Crystal, Case, Theory, Remark, Result
amorphous In-Ga-Zn-O (In:Ga:Zn = 1:1:4), "Zn atom (bonded to 4 O; 2.23 Å from the defect) at interstitial H (charge -1; as a hydroxyl; nearest metals Zn at 2.2 Å, Zn at 2.7 Å, In at 2.7 Å, Zn at 2.7 Å and Zn at 2.8 Å)", LAK on r2SCAN geometries, "such values missed their lab check; a learned potential made the glass; it may ionize in a larger cell; metals trap two of the electrons, and in HSE06 such forms are almost never as stable as charge +1", ⁶⁷Zn quadrupole coupling C_Q (eQV_zz/h) 34.8 MHz
amorphous InGaZnO4, "Zn atom (bonded to 5 O; to 4 O without the defect; 3.46 Å from the defect) at interstitial H (charge -1; as H on metal; nearest metals Zn at 1.7 Å, In at 1.9 Å, Zn at 2.7 Å, In at 2.9 Å and Ga at 3.3 Å)", HSE06 on r2SCAN geometries, "such values missed their lab check; a learned potential made the glass; usually not the lowest form at this charge; includes a lasting rearrangement of the glass; the sign means little, as η is near 1", ⁶⁷Zn quadrupole coupling C_Q (eQV_zz/h) 12.6 MHz
amorphous gallium zinc oxide with an atomic Ga:Zn ratio of 1:2, "Zn atom (bonded to 4 O and 1 H; to 4 O without the defect; 2.23 Å from the defect) at interstitial H (charge -1; as H on metal; nearest metals Ga at 1.5 Å, Zn at 2.2 Å, Zn at 2.3 Å, Zn at 2.9 Å and Zn at 3.4 Å)", DFT (r2SCAN), such values missed their lab check; a learned potential made the glass; usually not the lowest form at this charge, ⁶⁷Zn quadrupole coupling C_Q (eQV_zz/h) -27.1 MHz; asymmetry parameter η of the electric field gradient tensor 0.56
amorphous indium zinc oxide with an atomic In:Zn ratio of 1:3, "Zn atom (bonded to 3 O at 1.91 to 1.95 Å), non-defective cell, melt-quench realization 3", LAK on r2SCAN geometries, such values missed their lab check; a learned potential made the glass, ⁶⁷Zn quadrupole coupling C_Q (eQV_zz/h) 46.5 MHz
amorphous In-Ga-Zn-O (In:Ga:Zn = 1:1:2), "Zn atom (bonded to 4 O at 1.92 to 2.06 Å), non-defective cell, melt-quench realization 3", r2SCAN with semicore states, such values missed their lab check; a learned potential made the glass, ⁶⁷Zn quadrupole coupling C_Q (eQV_zz/h) 30.1 MHz
amorphous In-Ga-Zn-O (In:Ga:Zn = 1:3:6), "Zn atom (bonded to 5 O; 3.75 Å from the defect) at an O vacancy holding two H (charge +2; as one H on metal and a hydroxyl; the missing O was bonded to 1 Ga and 3 Zn; nearest metals Ga at 1.7 Å, Zn at 2.0 Å, Zn at 2.1 Å, Zn at 2.4 Å and Ga at 3.3 Å)", LAK on r2SCAN geometries, such values missed their lab check; a learned potential made the glass; includes a lasting rearrangement of the glass, ⁶⁷Zn quadrupole coupling C_Q (eQV_zz/h) 24.2 MHz
amorphous In-Ga-Zn-O (In:Ga:Zn = 3:1:2), "Zn atom (bonded to 4 O at 1.94 to 2.03 Å), non-defective cell, melt-quench realization 1", LAK on r2SCAN geometries, such values missed their lab check; a learned potential made the glass, ⁶⁷Zn quadrupole coupling C_Q (eQV_zz/h) 12.2 MHz
amorphous gallium zinc oxide with an atomic Ga:Zn ratio of 1:5, "Zn atom (bonded to 4 O at 1.93 to 1.97 Å), non-defective cell, melt-quench realization 2", LAK on r2SCAN geometries, such values missed their lab check; a learned potential made the glass, ⁶⁷Zn quadrupole coupling C_Q (eQV_zz/h) -6.7 MHz
amorphous In-Ga-Zn-O (In:Ga:Zn = 3:1:1), "Zn atom (bonded to 4 O; 3.78 Å from the defect) at interstitial H (charge -1; as a hydroxyl; nearest metals Zn at 2.3 Å, Zn at 2.4 Å, Ga at 2.5 Å, Ga at 2.6 Å and In at 2.6 Å)", DFT (r2SCAN), "such values missed their lab check; a learned potential made the glass; it may ionize in a larger cell; metals trap two of the electrons, and in HSE06 such forms are almost never as stable as charge +1", ⁶⁷Zn quadrupole coupling C_Q (eQV_zz/h) 9.3 MHz; asymmetry parameter η of the electric field gradient tensor 0.64
amorphous In-Ga-Zn-O (In:Ga:Zn = 4:2:3), "Zn atom (bonded to 4 O; 2.46 Å from the defect) at interstitial H (charge +1; as a hydroxyl; nearest metals Zn at 2.5 Å, In at 2.6 Å, Ga at 2.6 Å, In at 3.3 Å and Ga at 3.4 Å)", HSE06 on r2SCAN geometries, "such values missed their lab check; a learned potential made the glass; includes a lasting rearrangement of the glass; the sign means little, as η is near 1", ⁶⁷Zn quadrupole coupling C_Q (eQV_zz/h) -28.7 MHz
amorphous In-Ga-Zn oxide (In:Ga:Zn = 1:3:2), "Zn atom (bonded to 5 O at 1.95 to 2.26 Å), defect-free, quenched sample 3", r2SCAN with semicore states, such values missed their lab check; a learned potential made the glass, ⁶⁷Zn quadrupole coupling C_Q (eQV_zz/h) 19.0 MHz
amorphous In-Ga-Zn-O (In:Ga:Zn = 5:1:6), "Zn atom (bonded to 5 O; 3.81 Å from the defect) at interstitial H (charge +1; as a hydroxyl; nearest metals Zn at 2.5 Å, In at 2.6 Å, In at 2.7 Å, In at 3.1 Å and Ga at 3.2 Å)", LAK on r2SCAN geometries, such values missed their lab check; a learned potential made the glass, ⁶⁷Zn quadrupole coupling C_Q (eQV_zz/h) -27.9 MHz
amorphous In-Ga-Zn-O (In:Ga:Zn = 4:1:1), "Zn atom (bonded to 5 O at 2.02 to 2.22 Å) (the lower in coupling of 2 such), non-defective cell, melt-quench realization 4", r2SCAN with semicore states, such values missed their lab check; a learned potential made the glass, ⁶⁷Zn quadrupole coupling C_Q (eQV_zz/h) -8.5 MHz
amorphous In-Ga-Zn-O (In:Ga:Zn = 2:1:3), "Zn atom (bonded to 4 O; 2.40 Å from the defect) at interstitial H (charge -1; as a hydroxyl; nearest metals Zn at 2.4 Å, Zn at 2.5 Å, In at 2.6 Å, In at 2.6 Å and In at 2.7 Å)", HSE06 on r2SCAN geometries, "such values missed their lab check; a learned potential made the glass; metals trap two of the electrons, and in HSE06 such forms are almost never as stable as charge +1; includes a lasting rearrangement of the glass", ⁶⁷Zn quadrupole coupling C_Q (eQV_zz/h) 19.9 MHz
amorphous indium zinc oxide with an atomic In:Zn ratio of 1:1, "Zn atom (with a share of the trapped electrons; neighbours O at 2.00, 2.01 and 2.04 Å; nearest metal Zn at 2.59 Å; 1.8 Å from the defect) at an O vacancy (charge 0; the missing O was bonded to 1 In and 3 Zn; nearest metals Zn at 1.4 Å, Zn at 1.8 Å, Zn at 1.9 Å, In at 2.3 Å and Zn at 3.0 Å)", DFT (r2SCAN), such values missed their lab check; a learned potential made the glass, ⁶⁷Zn quadrupole coupling C_Q (eQV_zz/h) 19.0 MHz; asymmetry parameter η of the electric field gradient tensor 0.57
amorphous In-Ga-Zn oxide (In:Ga:Zn = 2:1:2), "Zn atom (bonded to 4 O; 3.14 Å from the defect) at an O vacancy holding one H (charge +1; as H on metal; the missing O was bonded to 2 In, 1 Ga and 1 Zn; nearest metals Zn at 1.9 Å, In at 2.2 Å, Ga at 2.4 Å, In at 2.6 Å and Zn at 3.1 Å)", DFT (r2SCAN), such values missed their lab check; a learned potential made the glass, ⁶⁷Zn quadrupole coupling C_Q (eQV_zz/h) 18.5 MHz; asymmetry parameter η of the electric field gradient tensor 0.88